First-principles data

barium yttrium tantalum oxide Ba2YTaO6 (space group I4/m), valence-band holes by HSE06 + SOC → maximum PF/τ at 300 K 35 ×10¹⁰ W/(m K² s), maximum PF/τ at 600 K 59 ×10¹⁰ W/(m K² s), maximum PF/τ at 900 K 70 ×10¹⁰ W/(m K² s)
Au2BaSiS4 (space group I222), n-type carriers by r²SCAN + SOC → maximum PF/τ at 300 K 2.4 ×10¹⁰ W/(m K² s), maximum PF/τ at 600 K 8.3 ×10¹⁰ W/(m K² s), maximum PF/τ at 900 K 17 ×10¹⁰ W/(m K² s)